r2SCAN+U gives a (1 1 1)-oriented surface of monoclinic bismuth nickel manganese oxide (Bi₂NiMnO₆) (C2/c) (top layer O (out of Bi₂O₂), then Bi₂O (out of Bi₂O₂) and O) an E_surf of 0.85 J m⁻². r2SCAN+rVV10 with HSE06 band edges gives the point defect V_C in monoclinic CdC₄N₂H₄Cl₂ (C2/m) (at the chemical potentials of the host's decomposition phases) a formation energy (E_F = E_g/2) of 2.40 eV. r2SCAN predicts that the (01-12) surface of rhombohedral YOF (R-3m) (ending in OF over Y) has an outward relaxation of surface F atoms relative to the slab center of 0.12 angstrom and an outward relaxation of surface O atoms relative to the slab center of -0.09 angstrom. r2SCAN with HSE06 band edges gives the point defect Li_Ca in tetragonal lithium calcium germanate (Li₂CaGeO₄) (I4̄2m) (remark: further charges may be stable) a PL FWHM (300 K, electron capture, initial charge 0) of 0.70 eV. r2SCAN+U gives a (1 1 1̄)-oriented surface of monoclinic RbMnF₄·H₂O (C2/c) (top layer H, then Rb) a half the trace of the surface stress tensor (tensile positive) of 0.2 N/m. r2SCAN predicts that a (1 0 0)-oriented surface of monoclinic strontium pyroborate (Sr₂B₂O₅) (P2₁/c) (top layer O, then Sr and O) has an outward relaxation of surface O atoms relative to the slab center of -0.32 angstrom. r2SCAN with HSE06 band edges predicts that the point defect Hᵢ in tetragonal silver indium sulfide has a (+/0) level relative to the valence band maximum of 1.44 eV and a donor ionization energy (+/0) of 0.02 eV. r2SCAN gives a randomly substituted solid solution of ZrTiSi (75% Zr) (Pnma) a mean separation between nearest-neighbor zirconium and silicon atoms of 2.77 angstrom and a mean separation between nearest-neighbor titanium and silicon atoms of 2.72 angstrom.